Calculated properties

Compound	Symmetry	Case	Theory	Result
Sc-Mn-Ga compound Sc$_2$MnGa$_6$	#225	transition: Curie	PBE linear response	Curie-Weiss temperature from linear response 678 K; width of the magnon spectrum calculated by linear response 240 meV
sodium manganese bismuth phosphide (Na$_5$Mn$_2$BiP$_2$)	#63	-	r2SCAN+rVV10	D$_{calc}$ 3.31 g/cm^3; decomposition energy ΔE$_d$ (compound minus competing phases) 61 meV per atom; cohesive energy 2.78 eV per atom
double perovskite Ba$_2$ErRuO$_6$	-	-	r2SCAN	maximum spin polarization of the current over all directions 0.0 %; maximal altermagnetic spin-splitting energy 0.00 eV; average altermagnetic (AM) splitting of opposite-spin bands 0.000 eV
niobium tungsten boride (NbWB$_2$)	#38	-	PBE	D$_{calc}$ 11.33 g/cm^3; decomposition energy ΔE$_d$ (compound minus competing phases) -15 meV per atom; cohesive energy 7.58 eV per atom; density of states at the Fermi level 0.39 per eV per atom
tungsten iron boride (W$_3$FeB$_3$)	#63	spin polarization neglected	r2SCAN	cell volume per atom 10.2 Å^3/atom
Ta2ReRh	Fm-3m	-	r2SCAN	D$_{calc}$ 16.79 g/cm^3; cohesive energy 7.61 eV per atom; density of states at the Fermi level 0.44 per eV per atom
CrMoO4F4	Amm2	-	r2SCAN+rVV10	D$_{calc}$ 3.82 g/cm^3; decomposition energy ΔE$_d$ (compound minus competing phases) 64 meV per atom; cohesive energy 4.70 eV per atom
rock-salt AgI	-	-	an optimally tuned hybrid (PBE-based, with a spin-orbit correction)	theoretical difference between the minimum direct gap and the fundamental gap with the optimally tuned hybrid functional 1.81 eV
zinc nickel cobalt oxide (ZnNiCo$_3$O$_8$)	#160	-	r2SCAN+U	cell volume per atom 9.8 Å^3/atom
copper nickel oxide (CuNi$_3$O$_4$)	#139	-	r2SCAN	cohesive energy 4.63 eV per atom
Zn$_2$P$_2$Se$_6$	#148	-	DD-RSH-CAM with spin-orbit coupling	theoretical band gap 2.59 eV
Ba2RhNbO6	Fm-3m	compare: elements	BEEF-vdW	formation energy calculated with the BEEF-vdW functional -2.428 eV per atom; formation energy uncertainty from the BEEF-vdW ensemble 0.296 eV per atom
Co$_2$ICl$_3$	#5	-	r2SCAN+U+rVV10	magnetic moment 0.00 Bohr magnetons per atom
CuGaSi$_2$P$_4$	#82	-	r2SCAN+rVV10	D$_{calc}$ 3.56 g/cm^3; cohesive energy 4.23 eV per atom
scandium niobium iron silicide (ScNbFeSi$_2$)	#12	-	r2SCAN	cell volume per atom 15.1 Å^3/atom
sodium magnesium scandium sulfide (Na$_2$MgSc$_2$S$_5$)	#160	-	r2SCAN+rVV10	mass of sulfur liberated in step 1 relative to initial sample mass 10.0 %